| Crystal | Space group | Case | Functional | Remark | Result |
|---|---|---|---|---|---|
| wurtzite Al₀.₇₅Sc₀.₂₅N alloyed with B at 4.17% of the cation sites | - | zero stress, single Al₃₄Sc₁₂B₂N₄₈ SQS, homogeneous polarization switching via the nonpolar h-BN-like phase | PBEsol | - | spontaneous polarisation along c, taken as half the switched charge 115.8 μC/cm2 |
| fragmentation of surface-bound AlCp(CH₃CH(CH₂)CH₃)2 into Al(CH₃CH(CH₂)CH₃)2 and cyclopentadienyl adsorbates on the aluminum/iridium-terminated (110) facet of IrAl | - | - | optB88-vdW//rev-vdW-DF2 | this method puts whole depositions too far uphill | ΔEr (each adsorbed species calculated separately) -0.19 eV |
| monoclinic HfO₂ | P2₁/c | vacancy–Ti complex (V(O)–Ti(Hf)), charge +1, spin 1/2, on the O site with 3 Hf at a mean 2.08 Å, about C1 symmetry, nucleus: O with 1 Ti at 1.96 Å and 2 Hf at 2.09 to 2.15 Å, 1.96 Å from the atom with the most spin | HSE06 | - | integrated p spin density inside the atomic PAW sphere -0.011 electrons |
| Ru (0001), bare | - | reaction HfI4 → HfI4* (between the inhibitors) at a full inhibitor layer of bis(dimethylamino)dimethylsilane (bound by SiMe2(NMe2)2 → SiC6H17N2* + ½ H2; 1.9 per nm²), in-plane cell area 1.57 nm² | optB88-vdW//r2SCAN+rVV10 | not checked against measurements; the inhibitors move aside, over an unknown barrier | reaction energy with the products still adsorbed, referenced to the separated reactants -2.10 eV |
| low-density a-InGaZnO₄ model with ρ = 5.24 g·cm⁻³ | - | In atom (neighbours O at 2.10, 2.12, 2.13, 2.13 and 2.20 Å; nearest metal Ga at 2.91 Å; 2.89 Å from the defect) at interstitial H (charge +1; as a hydroxyl; nearest metals In at 2.6 Å, In at 2.6 Å, In at 2.9 Å, Ga at 3.1 Å and In at 3.1 Å) | LAK ΔSCF on r2SCAN geometries | not checked against measurements; a learned potential made the glass; without the cell's charged background, about 0.2 eV higher per unit of positive charge | ΔBE(In 3d) relative to the In mean in the defect-free film 0.31 eV |
| wurtzite AlN | P63mc | Si on Al's site, charge 0, spin 1/2, about Cs symmetry, nucleus: Al with 4 N at 1.88 to 1.95 Å, 2.85 Å from the atom with the most spin, mean of 2 alike | DD-PBE0 on HSE06 geometries | this charge is never the stable one; the isotropic part lacks core polarization | isotropic component of the aluminum-27 hyperfine interaction 10.0 MHz; ²⁷Al dipolar hyperfine coupling b (A∥ = a_iso + 2b) 8.15 MHz |
| the gas-phase reaction AuCl(N2) → AuCl + N2 | - | - | a collision-limit estimate on PBE0-D3(BJ) | not checked against measurements | log10 of the upper limit to the high-pressure-limit rate constant (s⁻¹) at 200 °C 4.4; log10 of the upper limit to the high-pressure-limit rate constant (s⁻¹) at 300 °C 6.6; log10 of the upper limit to the high-pressure-limit rate constant (s⁻¹) at 400 °C 8.2 |
| elementary step SiCl₂I* + * → SiClI* + Cl* on NbSi₂(101̄2) with Si termination | - | - | RPBE//rev-vdW-DF2 | - | activation energy (Ea) relative to the adsorbed reactant state 0.35 eV |
| (2×1) Si(100) with F on every dimer atom, one each | - | etch step F2(g) → F (on a further Si) + F (on the site's own Si and its neighbour Si), with the surface's Si-Si parted (the first reaction of F2 near the Si-O back bond of (*O)(*Si)(*SiF)SiF; O inserted in one of its back bonds), 1.18 nm² slab cell | rev-vdW-DF2//r2SCAN+rVV10 | r2SCAN+rVV10 missed its lab check on barriers; another bond may react more easily | barrier height measured from the adsorbed state 0.00 eV; apparent activation barrier relative to the separated reactants -0.11 eV; reverse reaction barrier 6.39 eV; overall barrier height, max(Ej − Ei) for state j after state i 0.00 eV |
| amorphous In-Ga-Zn oxide (In:Ga:Zn = 1:3:2) | - | O atom (bonded to 2 Ga and 1 Zn; 2.97 Å from the defect) at an O vacancy (charge 0; the missing O was bonded to 3 Ga; nearest metals Ga at 1.4 Å, Ga at 1.7 Å, Ga at 2.1 Å, Ga at 3.5 Å and Ga at 3.5 Å) | r2SCAN | such values missed their lab check; a learned potential made the glass | oxygen-17 quadrupolar coupling C_Q 5.38 MHz; EFG asymmetry parameter η 0.24 |
| zinc-blende SiGe | F-43m | S on Si's site, an ordered alloy, charge +2, Td symmetry, atom: the defect's S, with 4 Ge as neighbours | r2SCAN | - | Einstein frequency along the stiffest axis (all other atoms fixed) 228 cm^-1; single-atom vibrational frequency along the axis of intermediate stiffness with all other atoms frozen 227 cm^-1; Einstein wavenumber along the softest principal axis (all other atoms fixed) 226 cm^-1; Einstein frequency along the stiffest axis (all other atoms fixed, 64-site supercell, single k-point) 231 cm^-1 |
| the reaction TiNCl2* → TiCl2* + N* on N/Ti-terminated TiN(100) | - | - | r2SCAN+rVV10//rev-vdW-DF2 | the same calculation in rev-vdW-DF2 missed its lab check | activation energy (Ea) relative to the adsorbed reactant state 2.98 eV |
| amorphous In-Ga-Zn-O (In:Ga:Zn = 1:2:1) | - | O atom (bonded to 1 In, 1 Ga and 2 Zn; 3.77 Å from the defect) at interstitial H (charge -1; as a hydroxyl; nearest metals Zn at 2.4 Å, Ga at 2.5 Å, Zn at 2.6 Å, Ga at 2.7 Å and Zn at 2.7 Å) | r2SCAN | not checked against measurements; a learned potential made the glass; it may ionize in a larger cell; metals trap two of the electrons, and in HSE06 such forms are almost never as stable as charge +1; without the cell's charged background, about 0.2 eV higher per unit of positive charge; with the core hole its sign may differ | ΔEB(O 1s, initial state) with respect to the pristine-film O average 0.07 eV; initial-state oxygen 1s core-electron binding energy minus that of the same atom without the defect -0.03 eV |
| amorphous In-Zn-O with In:Zn = 1:3 | - | Zn atom (bonded to 4 O; 3.97 Å from the defect) at interstitial H (charge +1; as a hydroxyl; nearest metals Zn at 2.2 Å, Zn at 2.3 Å, In at 2.7 Å, In at 2.8 Å and Zn at 2.9 Å) | HSE06 on r2SCAN geometries | such values missed their lab check; a learned potential made the glass | zinc-67 quadrupolar coupling C_Q -14.7 MHz |
| gaseous Ge(NH2)2 | - | name: diamidogermanium | ωB97M-V//ωB97X-D3(BJ) | not checked against measurements; an electronic state is unsure | vertical ionization energy 9.28 eV |
| amorphous SiO2 with 4.1 OH per nm² | - | Si atom (in a molecule with no bond to the surface; bonded to C and 3 Cl) of intact adsorbed Si(nPr)Cl3, coverage 0.69 per nm² | r2SCAN ΔSCF on r2SCAN+rVV10 geometries | its lab check passed, but had no case like this; one small patch, and a learned potential made the glass; the surface is metastable, as it has a lower form | silicon 2p3/2 ionisation energy referred to the adsorbate-free surface's vacuum level after calibration against a single measured line 108.54 eV; silicon 2p3/2 core-electron binding energy shift (ΔCEBE) from the same level in the substrate -0.32 eV; Si 2p3/2 initial-state shift vs. the substrate line 0.19 eV; Si 2p3/2 core-level shift from the substrate line (final-state part only) -0.51 eV |